DFT results

When Hf(NO3)4 adsorbed on a full inhibitor layer of bis(dimethylamino)dimethylsilane (bound by SiMe2(NMe2)2 → SiC6H17N2* + ½ H2; 1.9 per nm²) on Ru(0001) (clean surface) (surface cell area 1.57 nm²) is calculated with optB88-vdW//r²SCAN+rVV10 (remark: not checked against measurements; the inhibitors move aside, over an unknown barrier), the molecular adsorption energy (negative if bound) is -2.65 eV.
We ran optB88-vdW//r²SCAN+rVV10 on trimethoxy(propyl)silane adsorbed on a-HfO2 slab with 6.7 surface OH per nm² (surface cell area 1.19 nm²) (remark: not checked against measurements; one patch of a glass that a learned potential made) and found that its molecular adsorption energy (negative if bound) is -1.58 eV.
We ran optB88-vdW//r²SCAN+rVV10 on MoCl5 adsorbed on a full inhibitor layer of bis(dimethylamino)dimethylsilane (bound by SiMe2(NMe2)2 + H* → SiC4H12N* + C2H7N; 2.3 per nm²), less one molecule per cell, on hydroxylated monoclinic ZrO2(-111) facet bearing 4.5 bridging OH groups per square nanometer (surface cell area 1.33 nm²) (remark: not checked against measurements; includes a rearrangement of the surface) and found that its molecular adsorption energy (negative if bound) is -3.36 eV.
When hydridodimethylaluminium adsorbed on a-Si3N4 surface bearing 4.3 NH2 groups and 4.3 NH groups per nm² (surface cell area 1.16 nm²) is calculated with rev-vdW-DF2//r²SCAN+rVV10 (remark: not checked against measurements; one patch of a glass that a learned potential made; the slab has a lower form), the molecular adsorption energy (negative if bound) is -1.70 eV.
We ran r²SCAN+rVV10 on tricarbonyl(2,3-dimethylbutadiene)ruthenium adsorbed on a full inhibitor layer of bis(dimethylamino)dimethylsilane (bound by SiMe2(NMe2)2 + H* → SiC4H12N* + C2H7N; 0.7 per nm²) on methylated amorphous SiO2 (a model of SiOCH), with 2.8 Si-CH3 and 1.4 OH per nm² (1.45 nm² cell) (remark: not checked against measurements; one patch of a glass that a learned potential made; the slab may have a lower form) and found that its molecular adsorption energy (negative if bound) is -0.61 eV.
We ran r²SCAN+rVV10 on tetrakis(dimethylamido)hafnium adsorbed on a full inhibitor layer of CF3COOH (bound by CF3COOH → C2OF3* + O* + ½ H2; 3.4 per nm²), less one molecule per cell, on W(110) (clean surface) (surface cell area 1.48 nm²) (remark: not checked against measurements; the adsorbed precursor is ionized, so this holds only at about one per cell) and found that its molecular adsorption energy (negative if bound) is -1.46 eV.
When tricarbonyl(trimethylenemethane)ruthenium adsorbed on TiN(111), with a full layer of O in the places of the next N, and H on one O in three (0.93 nm² cell) is calculated with rev-vdW-DF2//r²SCAN+rVV10 (remark: not checked against measurements), the molecular adsorption energy (negative if bound) is -0.60 eV.
We ran rev-vdW-DF2//r²SCAN+rVV10 on tetrakis(dimethylamido)hafnium adsorbed on a full inhibitor layer of hexafluoroacetylacetone (enol) (bound by Hhfac → C5HO2F6* + ½ H2; 2.7 per nm²), less one molecule per cell, on Cu(111) (clean surface) (surface cell area 1.48 nm²) (remark: not checked against measurements; the inhibitors move aside, over an unknown barrier) and found that its molecular adsorption energy (negative if bound) is -0.86 eV.
When tetrakis(dimethylamido)hafnium adsorbed on a full inhibitor layer of trimethoxy(propyl)silane (bound by Si(nPr)(OMe)3 → SiC5H13O2* + CH2O* + ½ H2; 2.0 per nm²) on bare Mo(110) (1.54 nm² cell) is calculated with rev-vdW-DF2//r²SCAN+rVV10 (remark: not checked against measurements), the molecular adsorption energy (negative if bound) is -0.65 eV.
When (1-ethyl-1,4-cyclohexadiene)(ethylbenzene)ruthenium adsorbed on W native oxide, modeled as a-WO3 with 4.1 OH/nm² (surface cell area 1.46 nm²) is calculated with rev-vdW-DF2//r²SCAN+rVV10 (remark: not checked against measurements; an electron probably moves on adsorption; crowded by its periodic images; may be too low, as electrons probably enter the slab's coarsely sampled conduction band; one patch of a glass that a learned potential made; the adsorbed molecule is an ion), the molecular adsorption energy (negative if bound) is -1.03 eV.
When pyridine adsorbed on a-Al2O3 slab with 7.2 surface OH per nm² (surface cell area 1.11 nm²) is calculated with ωB97M-V//r²SCAN+rVV10 (remark: not checked against measurements; includes a surface proton's move; one patch of a glass that a learned potential made; the slab has a lower form), the molecular adsorption energy (negative if bound) is -1.49 eV.
When HfCl4 adsorbed on a full inhibitor layer of ethanol (bound by EtOH + OH* → C2H5O* + H2O; 4.7 per nm²) on a-Ta2O5 slab with 4.7 surface OH per nm² (surface cell area 1.27 nm²) is calculated with HSE06-D3(BJ)//r²SCAN+rVV10 (remark: not checked against measurements; one patch of a glass that a learned potential made; the slab has a lower form), the molecular adsorption energy (negative if bound) is -0.57 eV.
We ran rev-vdW-DF2//r²SCAN+rVV10 on dichlorobis(cyclopentadienyl)hafnium adsorbed on bare C54-TiSi2(001) (1.57 nm² cell) (remark: not checked against measurements; the adsorbed molecule has a nearly broken bond; the slab has a lower form) and found that its molecular adsorption energy (negative if bound) is -2.32 eV.